First-principles data

compound & space group & theory & remark & result \\
\hline
Co2 Cu1 & I4/mcm, no. 140 & HSE06 & - & calculated band gap E$_g$ 0.00 eV \\
Hf1 Si1 Ti1 & P4/nmm, no. 129 & HISS & without LO-TO splitting & highest Γ-point phonon frequency 386 cm-1 \\